DFT results

[r²SCAN] Cu₂NiW in Pm, monoclinic: volume = 12.4 Å³ per atom